DFT results

PBEsol on rescaled r2SCAN geometries gives the C-N pair (C off-centre on a vacant Ni site and N off-centre on a vacant Ni site) in NiSi (space group Pnma) (MnP type structure, 96-site supercell) (remark: not checked against measurements; may include binding to the vacancies beside the guests; the two sharing one site, which wasn't tried, may be lower; the interaction reaches far, so further shells and periodic images may matter; only an order of magnitude, with no vibrational entropy) a log10 of the equilibrium pairing constant (the pairs' concentration over the product of the lone atoms', all per host atom, in dilute solution at 100 °C) of 16.1 and a log10 of the equilibrium pairing constant (the pairs' concentration over the product of the lone atoms', all per host atom, in dilute solution at 400 °C) of 9.1.